Crystal, Space group, Theory, Remark, Result
zinc aluminum arsenide ZnAl₅As₆, "P31m, no. 157", r2SCAN, -, ratio of the second-greatest to the greatest of the three principal plasma energies 1; share of sunlight that a flat surface absorbs 74 %; transmittance of daylight through a film 200 nm thick 38 %; plasmonic quality −ε1/ε2 at 555 nm 0.00; reflectance at 555 nm 20 %; contrast of the reflectance between polarisations at 555 nm 6 points
yttrium bismuth palladium telluride Y₄BiPdTe₃, "R3m, no. 160", r2SCAN+rVV10, -, ratio of the second-greatest to the greatest of the three principal plasma energies 1; share of sunlight that a flat surface absorbs 56 %; transmittance of daylight through a film 10 nm thick 56 %; plasmonic quality −ε1/ε2 at 633 nm 0.00; reflectance at 633 nm 22 %; contrast of the reflectance between polarisations at 633 nm 2 points
lanthanum yttrium nickel telluride LaY₃NiTe₄, "R3m, no. 160", r2SCAN, -, ratio of the second-greatest to the greatest of the three principal plasma energies 1; share of sunlight that a flat surface absorbs 51 %; transmittance of daylight through a film 10 nm thick 52 %; plasmonic quality −ε1/ε2 at 633 nm 0.00; reflectance at 633 nm 25 %; contrast of the reflectance between polarisations at 633 nm 1 points
WSi, P-6m2, r2SCAN, -, ratio of the second-greatest to the greatest of the three principal plasma energies 0.79; share of sunlight that a flat surface absorbs 51 %; transmittance of daylight through a film 10 nm thick 39 %; plasmonic quality −ε1/ε2 at 633 nm 0.00; reflectance at 633 nm 40 %; contrast of the reflectance between polarisations at 633 nm 0 points
sodium scandium sulfide NaSc₃S₄, "P6₃mc, no. 186", r2SCAN+rVV10, -, ratio of the second-greatest to the greatest of the three principal plasma energies 1; share of sunlight that a flat surface absorbs 61 %; transmittance of daylight through a film 10 nm thick 80 %; plasmonic quality −ε1/ε2 at 633 nm 0.06; reflectance at 633 nm 27 %; contrast of the reflectance between polarisations at 633 nm 15 points
intermetallic NaBi₃, "Cmmm, no. 65", r2SCAN, -, ratio of the second-greatest to the greatest of the three principal plasma energies 0.90; share of sunlight that a flat surface absorbs 33 %; transmittance of daylight through a film 10 nm thick 19 %; plasmonic quality −ε1/ε2 at 633 nm 0.63; reflectance at 633 nm 69 %; contrast of the reflectance between polarisations at 633 nm 25 points
intermetallic LiMgGa, "Pnma, no. 62", r2SCAN, -, ratio of the second-greatest to the greatest of the three principal plasma energies 0.87; share of sunlight that a flat surface absorbs 29 %; transmittance of daylight through a film 10 nm thick 13 %; plasmonic quality −ε1/ε2 at 300 nm 1.65; reflectance at 300 nm 73 %; contrast of the reflectance between polarisations at 300 nm 7 points
hafnium telluride Hf₃Te₂, "I4/mmm, no. 139", r2SCAN, -, ratio of the second-greatest to the greatest of the three principal plasma energies 1; share of sunlight that a flat surface absorbs 60 %; plasmonic quality −ε1/ε2 at 1064 nm 0.00; reflectance at 1064 nm 39 %; contrast of the reflectance between polarisations at 1064 nm 3 points
dichromium carbide, "Pnnm, no. 58", r2SCAN, "only rough, in a semimetal", ratio of the second-greatest to the greatest of the three principal plasma energies 0.85
ScHf3S6, C2/m, r2SCAN+rVV10, -, ratio of the second-greatest to the greatest of the three principal plasma energies 0.95; share of sunlight that a flat surface absorbs 57 %; transmittance of daylight through a film 10 nm thick 77 %; plasmonic quality −ε1/ε2 at 633 nm 0.03; reflectance at 633 nm 28 %; contrast of the reflectance between polarisations at 633 nm 16 points
BaAg9, Cmmm, r2SCAN, -, ratio of the second-greatest to the greatest of the three principal plasma energies 0.72; share of sunlight that a flat surface absorbs 24 %; plasmonic quality −ε1/ε2 at 1064 nm 1.38; reflectance at 1064 nm 82 %; contrast of the reflectance between polarisations at 1064 nm 15 points
Ti2Nb2W3Si4N13, P3m1, r2SCAN, -, ratio of the second-greatest to the greatest of the three principal plasma energies 1; share of sunlight that a flat surface absorbs 53 %; transmittance of daylight through a film 200 nm thick 2 %; plasmonic quality −ε1/ε2 at 555 nm 0.00; reflectance at 555 nm 14 %; contrast of the reflectance between polarisations at 555 nm 2 points
intermetallic Li₄La₃Pt₄, "Immm, no. 71", r2SCAN, -, ratio of the second-greatest to the greatest of the three principal plasma energies 0.95; share of sunlight that a flat surface absorbs 45 %; transmittance of daylight through a film 10 nm thick 48 %; plasmonic quality −ε1/ε2 at 633 nm 0.28; reflectance at 633 nm 48 %; contrast of the reflectance between polarisations at 633 nm 8 points
barium zirconium tungsten oxide Ba₂ZrWO₆, "Fm3̄m, no. 225", r2SCAN, -, ratio of the second-greatest to the greatest of the three principal plasma energies 1; share of sunlight that a flat surface absorbs 59 %; transmittance of daylight through a film 200 nm thick 50 %; plasmonic quality −ε1/ε2 at 555 nm 0.00; reflectance at 555 nm 8 %
ScTi2N3, P-3m1, r2SCAN, -, ratio of the second-greatest to the greatest of the three principal plasma energies 1; share of sunlight that a flat surface absorbs 37 %; transmittance of daylight through a film 10 nm thick 74 %; plasmonic quality −ε1/ε2 at 633 nm 1.71; reflectance at 633 nm 71 %; contrast of the reflectance between polarisations at 633 nm 2 points
PdPt2Ga6, P-3m1, r2SCAN, -, ratio of the second-greatest to the greatest of the three principal plasma energies 1; share of sunlight that a flat surface absorbs 22 %; transmittance of daylight through a film 10 nm thick 47 %; plasmonic quality −ε1/ε2 at 532 nm 1.27; reflectance at 532 nm 67 %; contrast of the reflectance between polarisations at 532 nm 1 points